Pt_2/β-Si3N4(10-10), NH2 density 4.5 nm⁻², NH density 4.5 nm⁻² (most stable structure located, not reacted with the substrate) was studied in r²SCAN+rVV10 (remark: this method missed its lab check; may include a change of the surface itself; a lower flat form between the capping groups may have been missed), where its formation energy per metal atom (reference: bulk metal) equals 2.70 eV and its average binding energy per atom of the supported cluster, free-atom reference (positive = bound) equals 3.41 eV.

Pd_3 on ML 1T-PtSe2 (most stable structure located, not reacted with the substrate) was studied in r²SCAN+rVV10 (remark: this method missed its lab check; a much lower form may have been missed; rests on an intact structure that is metastable against reacting with the surface; this method wrongly makes the bulk metal magnetic; the heaped form may be barely stable, or a saddle), where its formation energy per metal atom (reference: bulk metal) equals 1.48 eV.

Within PBEsol, a supported Re_4 cluster on a single layer of MoS2 (most stable structure located, not reacted with the substrate) (remark: the same calculation in r2SCAN+rVV10 missed its lab check; rests on an intact structure that is metastable against reacting with the surface) is found to have a formation energy per metal atom (reference: bulk metal) of 3.41 eV and an average binding energy per atom of the supported cluster, free-atom reference (positive = bound) of 5.37 eV.

Ni_2/ZnO(10-10) (wurtzite, bare surface) (most stable structure located, not reacted with the substrate) was studied in r²SCAN+rVV10 (remark: this method missed its lab check), where its formation energy per metal atom (reference: bulk metal) equals 1.77 eV and its average binding energy per atom of the supported cluster, free-atom reference (positive = bound) equals 3.08 eV.